cubic Zr6AuIn (#200) by r²SCAN => Eliashberg coupling constant λ 0.44, percentage of the electron-phonon coupling constant λ from the three lowest branches 15 %, superconducting transition temperature 0.58 K, Tc (anisotropic) 0.62 K, Tc^McMillan 0.65 K, superconducting transition temperature from the Allen–Dynes formula 0.66 K
orthorhombic calcium thiosilicate (#62) by r²SCAN (remark: without LO-TO splitting) => ω_max(Γ) 539 cm⁻¹
orthorhombic CaCuIn2 (#63) by r²SCAN => rms vibrational amplitude of calcium along a single axis at T = 0 K 0.055 angstrom, rms vibrational amplitude of copper along a single axis at T = 0 K 0.048 angstrom, rms vibrational amplitude of indium along a single axis at T = 0 K 0.041 angstrom
tetragonal CuGaCl4 (#112) by r²SCAN (remark: without LO-TO splitting) => ω_max(Γ) 384 cm⁻¹